Simulation summary

According to r²SCAN+rVV10, a surface Ru atom (bonded to 2 H and 9 Ru, and to O of the adsorbate; level with the adsorbate-free surface's top heavy atom; one of 3 alike) beside reacted CF3COOH (turned into C2H2F3O2 (with H from the slab, on Ru)) on 1 ML H(fcc)/Ru(0001) (θ = 0.99 nm⁻²) (remark: other products may be lower) has a smallest bond length d(Ru–H) of 1.88 Å, a d_max(Ru–H) of 1.90 Å, a minimum Ru–Ru bond length of 2.61 Å, a maximum Ru–Ru bond length of 2.74 Å and a length of the Ru-O bond to the adsorbed species of 2.19 Å.